First-principles data

Crystal, Symmetry, Case, Functional, Remark, Result
Fe2PtPd, Pmmm, "(110) surface, 8.7 Å film", DFT (PBEsol), -, density of states within about 0.2 eV of the Fermi level 0.903 states/eV per atom; spin polarisation near the Fermi level -58.46 %; largest spin moment on one atom 3.071 μB
beta-Sn, I4_1/amd, -, WC, -, density of states within about 0.2 eV of the Fermi level 0.505 states/eV per atom; mean Fermi velocity 12.36 10⁵ m/s
bcc Ta, -, "(110) surface, t_film = 13.9 Å", BLYP, -, density of states within about 0.2 eV of the Fermi level 1.364 states/eV per atom
WRuO4, Cmmm, "(100) surface, t_film = 6.8 Å", r2SCAN meta-GGA, doubtful, density of states within about 0.2 eV of the Fermi level 0.745 states/eV per atom
Al2Cu, -, "(100)-cut slab, ≈9 Å thick, Al → Ir substitution at the outermost Al sites", r2SCAN meta-GGA, -, density of states within about 0.2 eV of the Fermi level 0.466 states/eV per atom
Au2Cu3, C2/m, "(001) surface, t_film = 5.6 Å", PW91, -, density of states within about 0.2 eV of the Fermi level 0.360 states/eV per atom
Mn3Ir, -, "(0001) film, about 8 Å thick, with Al for the outermost Mn", DFT (PBEsol), -, density of states within about 0.2 eV of the Fermi level 0.923 states/eV per atom
ScIrSi3, I4mm, "(100) surface, t_film = 6.1 Å", PW91, -, density of states within about 0.2 eV of the Fermi level 0.476 states/eV per atom
HfZr2N3, P-3m1, -, optB88-vdW, -, density of states within about 0.2 eV of the Fermi level 0.304 states/eV per atom
Pb3C2Ge, P3m1, "(11-20) surface, t_film = 3.9 Å", WC, -, density of states within about 0.2 eV of the Fermi level 0.300 states/eV per atom
Au2InGa2, P6_3/mmc, "(0001) surface, t_film = 12.8 Å", r2SCAN meta-GGA, -, density of states within about 0.2 eV of the Fermi level 0.349 states/eV per atom
Fe2CoNi, Cmcm, "(001) surface, t_film = 6.2 Å", DFT-LDA, -, density of states within about 0.2 eV of the Fermi level 1.029 states/eV per atom; spin polarisation near the Fermi level -63.06 %; largest spin moment on one atom 2.816 μB
TlPb, R-3m, "(11-20) surface, t_film = 8.6 Å", AM05, -, density of states within about 0.2 eV of the Fermi level 0.545 states/eV per atom
NiCuAl, F-43m, "(110) surface, t_film = 9.9 Å", DFT-LDA, -, density of states within about 0.2 eV of the Fermi level 0.485 states/eV per atom
Ru, -, "(10-10) film, about 9 Å thick, with Co for the outermost Ru", DFT-LDA, -, density of states within about 0.2 eV of the Fermi level 1.303 states/eV per atom; spin polarisation near the Fermi level 3.12 %; largest spin moment on one atom 0.967 μB
Zr2Ag, I4/mmm, "(001) surface, t_film = 17.9 Å", DFT (PBE), -, density of states within about 0.2 eV of the Fermi level 1.009 states/eV per atom
Pd3In, -, "(100)-cut slab, film thickness ca. 8 Å, Miller indices {110} in the underlying tetragonal lattice, Mg substitution at the outermost In positions", DFT (PBE), -, density of states within about 0.2 eV of the Fermi level 0.649 states/eV per atom
TiTaC, P3m1, -, r2SCAN meta-GGA, -, density of states within about 0.2 eV of the Fermi level 0.904 states/eV per atom; mean Fermi velocity 2.824 10⁵ m/s
Fe2PtNi, Pmmm, "(110) surface, t_film = 4.2 Å", DFT (PBEsol), -, density of states within about 0.2 eV of the Fermi level 1.075 states/eV per atom; spin polarisation near the Fermi level -60.48 %; largest spin moment on one atom 2.793 μB
MgNi4S6, R-3, "(0001) surface, t_film = 5.3 Å", DFT (PBEsol), -, density of states within about 0.2 eV of the Fermi level 0.885 states/eV per atom; spin polarisation near the Fermi level -38.64 %; largest spin moment on one atom 0.489 μB
Sc2SeTe2, R-3m, -, PBE+D3(BJ), -, density of states within about 0.2 eV of the Fermi level 0.113 states/eV per atom
TaWN2, Imm2, -, r2SCAN meta-GGA, -, density of states within about 0.2 eV of the Fermi level 0.337 states/eV per atom; mean Fermi velocity 5.553 10⁵ m/s
HfTaC2, R-3m, "(10-10) surface, t_film = 3.7 Å", DFT (PBE), -, density of states within about 0.2 eV of the Fermi level 0.338 states/eV per atom
Al2Ti, Fm-3m, "(111) surface, t_film = 7.1 Å", DFT (PBEsol), "doubtful: the cells may differ in a second way, such as a distortion that only some of them made, so their differences needn't come from the stated change", density of states within about 0.2 eV of the Fermi level 0.995 states/eV per atom